Calculated properties

a-SiO$_{2}$ at a surface coverage of 4.1 OH/nm², reaction O-H* + O-Al(OH)2* → (O)2Al(OH)* + H2O (condensation; following O-H* + AlMe3 → O-AlMe2* + CH4 and then O-AlMe2* + H2O → O-AlMe(OH)* + CH4 and then O-AlMe(OH)* + H2O → O-Al(OH)2* + CH4; the grafted Al is bonded to one O and one OH of the surface), 1.45 nm² cell
functional: RPBE//r2SCAN+rVV10
remark: not checked against measurements; one patch of a glass that a learned potential made
activation barrier: 0.61 eV
reverse barrier (from the adsorbed products): 0.54 eV
overall barrier (largest rise from any state to a later one, desorption included): 1.23 eV